Calculated properties

RuH(PF2)2 adsorbed on the Ru (0001) facet by rev-vdW-DF2 (remark: some starts fell apart, so it may be short-lived) => total net Bader charge summed over the adsorbate atoms -0.43 e, ΔΦ_ads at an area of 1.02 nm² per adsorbate 0.29 eV, highest adsorbate normal-mode frequency (harmonic approximation) 1332 cm⁻¹
H adatom on clean AlN(10-10), areal density of adsorbates: 1.08 nm⁻² by r²SCAN+rVV10 => q_ads (Bader, net) 0.35 e, vacuum energy level shift on adsorption 0.16 eV, absolute Hirshfeld spin moment of the adsorbate 0.02 μB
adsorption structure of TiCl4 on bare, non-hydroxylated α-Al2O3(0001), 0.73 intact molecules per nm² by r²SCAN+rVV10 (remark: partly dissociated, with a bond stretched by over 18%) => q_ads (Bader, net) -0.53 e, vacuum energy level shift on adsorption 0.55 eV
SiMe3(OMe) adsorbed on hydroxylated monoclinic ZrO2(-111), with 4.5 bridging OH per nm², 0.75 intact molecules per nm² by r²SCAN+rVV10 (remark: a bond of the surface opens) => q_ads (Bader, net) 0.03 e, vacuum energy level shift on adsorption -0.43 eV
SF6 on β-Si3N4(0001) with surface coverages of 6.0 NH2/nm² and 6.0 NH/nm², 0.67 intact molecules per nm² by r²SCAN+rVV10 => q_ads (Bader, net) -0.03 e, vacuum energy level shift on adsorption 0.08 eV
MoO2NBr adsorbed on Mo/N-terminated β-Mo2N(001) by rev-vdW-DF2 => total net Bader charge summed over the adsorbate atoms -1.92 e, ΔΦ_ads at an area of 1.08 nm² per adsorbate 0.79 eV, highest adsorbate normal-mode frequency (harmonic approximation) 751 cm⁻¹
SiHCl2 adsorbed on the Si-terminated HfSi(210) surface (b < c < a) by rev-vdW-DF2 => total net Bader charge summed over the adsorbate atoms -0.78 e, ΔΦ_ads at an area of 1.07 nm² per adsorbate 0.25 eV, highest adsorbate normal-mode frequency (harmonic approximation) 2064 cm⁻¹
CCCHCHCHCO adsorbed on the Cu (111) facet by rev-vdW-DF2 => total net Bader charge summed over the adsorbate atoms -0.41 e, ΔΦ_ads at an area of 0.9 nm² per adsorbate -0.87 eV, highest adsorbate normal-mode frequency (harmonic approximation) 3088 cm⁻¹
HCl on the 0.5 ML threefold-O (2×1) precovered Mo(110) surface, 0.89 intact molecules per nm² by r²SCAN+rVV10 (remark: at best metastable, as a reacted form is lower in r2SCAN+rVV10) => q_ads (Bader, net) 0.03 e, work function change upon adsorption -0.22 eV
Ti(OiPr)4 adsorbed on a free monolayer of MoS2, coverage 0.72 per nm², intact by r²SCAN+rVV10 => q_ads (Bader, net) 0.00 e, vacuum energy level shift on adsorption -0.60 eV
CCO adsorbed on the Rh (111) facet by rev-vdW-DF2 => total net Bader charge summed over the adsorbate atoms -0.33 e, ΔΦ_ads at an area of 1.01 nm² per adsorbate 0.03 eV, highest adsorbate normal-mode frequency (harmonic approximation) 2076 cm⁻¹
SiF adsorbate on Ni-terminated δ-Ni2Si(100) (lattice axes b < a < c) by rev-vdW-DF2 => total net Bader charge summed over the adsorbate atoms 0.14 e, ΔΦ_ads at an area of 1.05 nm² per adsorbate 0.41 eV, highest adsorbate normal-mode frequency (harmonic approximation) 832 cm⁻¹
CH2N surface species on a RuAl(100) slab with aluminum termination by rev-vdW-DF2 => total net Bader charge summed over the adsorbate atoms -1.00 e, ΔΦ_ads at an area of 1.07 nm² per adsorbate -0.16 eV, highest adsorbate normal-mode frequency (harmonic approximation) 2984 cm⁻¹
adsorbed Cr(CO)6 on Si(111):H with every surface Si site bearing one H, 0.87 intact molecules per nm² by r²SCAN+rVV10 => q_ads (Bader, net) -0.03 e, vacuum energy level shift on adsorption -0.03 eV
CCHCHCCHC adsorbed on the Ir (111) facet by rev-vdW-DF2 => total net Bader charge summed over the adsorbate atoms -0.71 e, ΔΦ_ads at an area of 1.03 nm² per adsorbate -0.93 eV, highest adsorbate normal-mode frequency (harmonic approximation) 3097 cm⁻¹
Al(CH3CH(CH2)CH3)Cp adsorbed on Al/Ni-terminated NiAl(110) by rev-vdW-DF2 => total net Bader charge summed over the adsorbate atoms 0.41 e, ΔΦ_ads at an area of 1.64 nm² per adsorbate -0.32 eV, highest adsorbate normal-mode frequency (harmonic approximation) 3128 cm⁻¹